DFT results

[G0W0@r2SCAN] rhombohedral CdAlBiTe (R3m), start: r²SCAN: minimum direct G0W0 band gap (r2SCAN starting point) = 0.79 eV, direct QP gap minus fundamental QP gap (G_0W_0 from r2SCAN) = 0.00 eV
[HSE06 hybrid DFT] orthorhombic KLiO (Cmce): calculated smallest direct gap = 4.13 eV
[G0W0@r2SCAN] orthorhombic CaAgGe₂ (Pnma): hot-electron lifetime at 2 eV (G0W0) = 10.0 fs, electron λ_inel (2 eV, G₀W₀) = 4.2 nm, electron λ_inel (5 eV, G₀W₀) = 0.8 nm, hot-hole lifetime at 2 eV (G0W0) = 6.3 fs, hole λ_inel (2 eV, G₀W₀) = 2.4 nm
[r2SCAN+U with independent particles and r2SCAN+U's gap, where absorption reaches 1 per μm] NiSb2O4 (P42/mbc) (remark: 0.31 eV above the gap): absorption onset (α = 1 μm⁻¹) = 2.75 eV
[r2SCAN meta-GGA] chalcopyrite ZnSiP₂: V/N = 18.9 Å3/atom
[HSE06 hybrid DFT] rhombohedral Bi₆WO₁₂ (R3̄): high-frequency relative permittivity = 5.37, wavenumber of the lowest optical phonon at the Γ point = 59 cm^-1, highest optical phonon frequency for q → 0 including the nonanalytic term = 843 cm^-1
[r2SCAN meta-GGA] CaLaMnSbO6 (Pc): magnetic moment = 0.00 Bohr magnetons per atom
[r2SCAN meta-GGA] ThWB4 (Cmmm): V/N = 11.4 Å3/atom
[r2SCAN meta-GGA] hexagonal Zr₅Sb₃N (P6₃/mcm): shear modulus μ = 66 GPa, tensile modulus = 169 GPa
[r2SCAN meta-GGA] Rb2SeCl6 (Fm-3m): formation energy = -1.33 eV/atom
[r2SCAN+U] monoclinic AlMoO₃ (P2₁/c): formation energy = -2.56 eV/atom
[HSE06 hybrid DFT] trigonal MgNi₂F₆ (P3̄1m), temperature: 300 (remark: without scattering by spins): κ_ph at room temperature along the most thermally conductive direction, from the BTE at the HSE06 level = 10.14 W/(m K), mean phonon thermal conductivity κ_ph at room temperature for isotopically pure material (Boltzmann transport, HSE06) = 9.54 W/(m K), lattice thermal conductivity κ_a at room temperature (Boltzmann transport, HSE06 hybrid functional) = 10.14 W/(m K), lattice thermal conductivity κ_b at room temperature from HSE06 BTE calculations = 10.14 W/(m K), BTE-predicted c-direction phonon thermal conductivity κ_ph at room temperature in HSE06 = 7.92 W/(m K)